* YBiO₂S [P3m1, no. 156]: HSE06+D3 formation enthalpy -2.21 eV per atom
* Cs2Pb2S3 [I213]: r²SCAN formation enthalpy -0.95 eV per atom
* Zr₂Sn₂C [P6₃/mmc, no. 194]: r²SCAN net magnetic moment μ 0.00 μB/atom
* LaMgGa [P-62m]: r²SCAN formation enthalpy -0.55 eV per atom
* CsCu5TeSe2 [Pm]: r²SCAN average volume per atom 20.2 Å3/atom
* Ti₄Bi₂H [I4/mmm, no. 139]: r2SCAN+rVV10 average volume per atom 17.4 Å3/atom
* elpasolite Cs₂NaYBr₆ [Fm-3m, no. 225]: r2SCAN+rVV10 formation enthalpy -2.11 eV per atom
* TiC on 1.2 nm HfO2 and 0.4 nm SiO2, oxygen plane with 3 C, contact plane with 4 Ta: drift-diffusion with the PBEsol barrier (HSE06 oxide band edges) gate threshold voltage 0.251 V, 2D carrier density in the channel 10.7 10¹²/cm²